DFT results

Compound	Space group	Theory	Result
Ac$_{3}$BeAlS$_{7}$	P6$_{3}$, No. 173	r2SCAN	reflectance at a wavelength of 58.4 nm from time-dependent density functional theory 9.6 %; reflectance at a wavelength of 30.4 nm from time-dependent density functional theory 0.41 %; 1/α at 58.4 nm (TDDFT) 9.8 nm; 1/α at 30.4 nm (TDDFT) 126.6 nm; α⁻¹(30.4 nm)/α⁻¹(58.4 nm) 12.9
Re2Pt	Cmcm	r2SCAN	reflectance at a wavelength of 58.4 nm from time-dependent density functional theory 37.2 %; reflectance at a wavelength of 30.4 nm from time-dependent density functional theory 0.81 %; 1/α at 58.4 nm (TDDFT) 4.0 nm; 1/α at 30.4 nm (TDDFT) 20.7 nm
Rh2Ir7C	R3m	r2SCAN	reflectance at a wavelength of 58.4 nm from time-dependent density functional theory 31.5 %; reflectance at a wavelength of 30.4 nm from time-dependent density functional theory 2.61 %; 1/α at 58.4 nm (TDDFT) 3.5 nm; 1/α at 30.4 nm (TDDFT) 12.9 nm
cubic SiP$_{2}$	-	LDA	reflectance at a wavelength of 58.4 nm from time-dependent density functional theory 22.9 %; reflectance at a wavelength of 30.4 nm from time-dependent density functional theory 0.39 %; 1/α at 58.4 nm (TDDFT) 26.9 nm; 1/α at 30.4 nm (TDDFT) 252.2 nm; α⁻¹(30.4 nm)/α⁻¹(58.4 nm) 9.4
Ru$_{2}$PtBe	P4mm, No. 99	r2SCAN	reflectance at a wavelength of 58.4 nm from time-dependent density functional theory 25.6 %; reflectance at a wavelength of 30.4 nm from time-dependent density functional theory 1.4 %; 1/α at 58.4 nm (TDDFT) 4.6 nm; 1/α at 30.4 nm (TDDFT) 15.3 nm
WAl3B8	R-3m	r2SCAN	reflectance at a wavelength of 58.4 nm from time-dependent density functional theory 35.5 %; reflectance at a wavelength of 30.4 nm from time-dependent density functional theory 0.56 %; 1/α at 58.4 nm (TDDFT) 11.4 nm; 1/α at 30.4 nm (TDDFT) 49.4 nm
Mg$_{2}$Si	Pnma, No. 62	r2SCAN	reflectance at a wavelength of 58.4 nm from time-dependent density functional theory 1.4 %; reflectance at a wavelength of 30.4 nm from time-dependent density functional theory 0.02 %; 1/α at 58.4 nm (TDDFT) 189.5 nm; 1/α at 30.4 nm (TDDFT) 613.6 nm; α⁻¹(30.4 nm)/α⁻¹(58.4 nm) 3.2
Li$_{2}$Se	Pnma, No. 62	r2SCAN	reflectance at a wavelength of 58.4 nm from time-dependent density functional theory 2.8 %; reflectance at a wavelength of 30.4 nm from time-dependent density functional theory 0.08 %; 1/α at 58.4 nm (TDDFT) 39.5 nm; 1/α at 30.4 nm (TDDFT) 417.3 nm; α⁻¹(30.4 nm)/α⁻¹(58.4 nm) 10.6
AlWO$_{4}$	C2/m, No. 12	r2SCAN	reflectance at a wavelength of 58.4 nm from time-dependent density functional theory 15.8 %; reflectance at a wavelength of 30.4 nm from time-dependent density functional theory 0.68 %; 1/α at 58.4 nm (TDDFT) 5.9 nm; 1/α at 30.4 nm (TDDFT) 20.1 nm
RuOsBeO	P3m1, No. 156	r2SCAN	reflectance at a wavelength of 58.4 nm from time-dependent density functional theory 33.4 %; reflectance at a wavelength of 30.4 nm from time-dependent density functional theory 1.28 %; 1/α at 58.4 nm (TDDFT) 3.9 nm; 1/α at 30.4 nm (TDDFT) 20.3 nm
MgGeO$_{3}$	R3c, No. 161	r2SCAN	reflectance at a wavelength of 58.4 nm from time-dependent density functional theory 20.7 %; reflectance at a wavelength of 30.4 nm from time-dependent density functional theory 0.84 %; 1/α at 58.4 nm (TDDFT) 6.4 nm; 1/α at 30.4 nm (TDDFT) 23.2 nm
ThPb	Fm-3m, No. 225	LDA	reflectance at a wavelength of 58.4 nm from time-dependent density functional theory 1.9 %; reflectance at a wavelength of 30.4 nm from time-dependent density functional theory 0.69 %; 1/α at 58.4 nm (TDDFT) 17.8 nm; 1/α at 30.4 nm (TDDFT) 21.1 nm
Ba$_{2}$MgCl$_{6}$	Fm-3m, No. 225	LDA	reflectance at a wavelength of 58.4 nm from time-dependent density functional theory 16.9 %; reflectance at a wavelength of 30.4 nm from time-dependent density functional theory 0.54 %; 1/α at 58.4 nm (TDDFT) 7.3 nm; 1/α at 30.4 nm (TDDFT) 101.5 nm; α⁻¹(30.4 nm)/α⁻¹(58.4 nm) 13.9
HfMnB4	Cmmm	LDA	reflectance at a wavelength of 58.4 nm from time-dependent density functional theory 33.8 %; reflectance at a wavelength of 30.4 nm from time-dependent density functional theory 1.6 %; 1/α at 58.4 nm (TDDFT) 7.2 nm; 1/α at 30.4 nm (TDDFT) 12.8 nm
W$_{9}$Al$_{2}$Si	P-3c1, No. 165	r2SCAN	reflectance at a wavelength of 58.4 nm from time-dependent density functional theory 35.6 %; reflectance at a wavelength of 30.4 nm from time-dependent density functional theory 0.33 %; 1/α at 58.4 nm (TDDFT) 8.0 nm; 1/α at 30.4 nm (TDDFT) 25.1 nm
anticotunnite Li$_{2}$S	-	LDA	reflectance at a wavelength of 58.4 nm from time-dependent density functional theory 4.1 %; reflectance at a wavelength of 30.4 nm from time-dependent density functional theory 0.09 %; 1/α at 58.4 nm (TDDFT) 31.9 nm; 1/α at 30.4 nm (TDDFT) 648.5 nm
ZrOs$_{2}$	I4/mmm, No. 139	LDA	reflectance at a wavelength of 58.4 nm from time-dependent density functional theory 24.0 %; reflectance at a wavelength of 30.4 nm from time-dependent density functional theory 2.31 %; 1/α at 58.4 nm (TDDFT) 6.6 nm; 1/α at 30.4 nm (TDDFT) 12.6 nm
Re$_{3}$BeAlSi$_{4}$	I4mm, No. 107	LDA	reflectance at a wavelength of 58.4 nm from time-dependent density functional theory 42.7 %; reflectance at a wavelength of 30.4 nm from time-dependent density functional theory 0.33 %; 1/α at 58.4 nm (TDDFT) 11.1 nm; 1/α at 30.4 nm (TDDFT) 73.5 nm
Ac$_{3}$MgAlS$_{7}$	P6$_{3}$, No. 173	LDA	reflectance at a wavelength of 58.4 nm from time-dependent density functional theory 8.2 %; reflectance at a wavelength of 30.4 nm from time-dependent density functional theory 0.35 %; 1/α at 58.4 nm (TDDFT) 10.2 nm; 1/α at 30.4 nm (TDDFT) 130.8 nm
Ba$_{2}$Mn$_{2}$SbAsF$_{2}$	P4mm, No. 99	LDA	reflectance at a wavelength of 58.4 nm from time-dependent density functional theory 5.0 %; reflectance at a wavelength of 30.4 nm from time-dependent density functional theory 0.30 %; 1/α at 58.4 nm (TDDFT) 10.8 nm; 1/α at 30.4 nm (TDDFT) 41.7 nm
Ru4Al2SiB2	P4/mmm	r2SCAN	reflectance at a wavelength of 58.4 nm from time-dependent density functional theory 28.5 %; reflectance at a wavelength of 30.4 nm from time-dependent density functional theory 1.15 %; 1/α at 58.4 nm (TDDFT) 7.1 nm; 1/α at 30.4 nm (TDDFT) 22.3 nm
W2B7	P-3m1	LDA	reflectance at a wavelength of 58.4 nm from time-dependent density functional theory 40.9 %; reflectance at a wavelength of 30.4 nm from time-dependent density functional theory 0.50 %; 1/α at 58.4 nm (TDDFT) 6.5 nm; 1/α at 30.4 nm (TDDFT) 31.3 nm
NbAl$_{3}$B$_{8}$	P6/mmm, No. 191	r2SCAN	reflectance at a wavelength of 58.4 nm from time-dependent density functional theory 34.6 %; reflectance at a wavelength of 30.4 nm from time-dependent density functional theory 0.72 %; 1/α at 58.4 nm (TDDFT) 9.8 nm; 1/α at 30.4 nm (TDDFT) 28.9 nm
LiCl	P6$_{3}$mc, No. 186	LDA	reflectance at a wavelength of 58.4 nm from time-dependent density functional theory 5.4 %; reflectance at a wavelength of 30.4 nm from time-dependent density functional theory 0.16 %; 1/α at 58.4 nm (TDDFT) 15.2 nm; 1/α at 30.4 nm (TDDFT) 592.3 nm
MoRe$_{3}$Al$_{2}$B$_{4}$	Amm2, No. 38	LDA	reflectance at a wavelength of 58.4 nm from time-dependent density functional theory 40.6 %; reflectance at a wavelength of 30.4 nm from time-dependent density functional theory 0.63 %; 1/α at 58.4 nm (TDDFT) 6.3 nm; 1/α at 30.4 nm (TDDFT) 27.8 nm
β-MnB	-	r2SCAN	reflectance at a wavelength of 58.4 nm from time-dependent density functional theory 37.5 %; reflectance at a wavelength of 30.4 nm from time-dependent density functional theory 1.01 %; 1/α at 58.4 nm (TDDFT) 6.1 nm; 1/α at 30.4 nm (TDDFT) 27.9 nm
Al$_{3}$BS$_{6}$	P1, No. 1	LDA	reflectance at a wavelength of 58.4 nm from time-dependent density functional theory 11.0 %; 1/α at 58.4 nm (TDDFT) 19.5 nm; 1/α at 30.4 nm (TDDFT) 274.7 nm
W$_{2}$ReOs$_{4}$BeB$_{2}$	P4/mbm, No. 127	r2SCAN	reflectance at a wavelength of 58.4 nm from time-dependent density functional theory 42.1 %; reflectance at a wavelength of 30.4 nm from time-dependent density functional theory 0.78 %; 1/α at 58.4 nm (TDDFT) 4.4 nm; 1/α at 30.4 nm (TDDFT) 20.4 nm
Cs2NaBiBr6	Fm-3m	LDA	reflectance at a wavelength of 58.4 nm from time-dependent density functional theory 3.5 %; reflectance at a wavelength of 30.4 nm from time-dependent density functional theory 0.25 %; 1/α at 58.4 nm (TDDFT) 19.1 nm; 1/α at 30.4 nm (TDDFT) 87.4 nm; α⁻¹(30.4 nm)/α⁻¹(58.4 nm) 4.6
UBe$_{16}$C$_{9}$	R-3m, No. 166	r2SCAN	reflectance at a wavelength of 58.4 nm from time-dependent density functional theory 33.7 %; reflectance at a wavelength of 30.4 nm from time-dependent density functional theory 1.27 %; 1/α at 58.4 nm (TDDFT) 8.5 nm; 1/α at 30.4 nm (TDDFT) 35.5 nm
TcNiIr	Cmcm, No. 63	r2SCAN	reflectance at a wavelength of 58.4 nm from time-dependent density functional theory 23.8 %; reflectance at a wavelength of 30.4 nm from time-dependent density functional theory 0.88 %; 1/α at 58.4 nm (TDDFT) 4.5 nm; 1/α at 30.4 nm (TDDFT) 15.6 nm
Nb$_{3}$Ru$_{5}$B$_{2}$	P4/mbm, No. 127	r2SCAN	reflectance at a wavelength of 58.4 nm from time-dependent density functional theory 31.1 %; reflectance at a wavelength of 30.4 nm from time-dependent density functional theory 3.71 %; 1/α at 58.4 nm (TDDFT) 5.3 nm; 1/α at 30.4 nm (TDDFT) 8.3 nm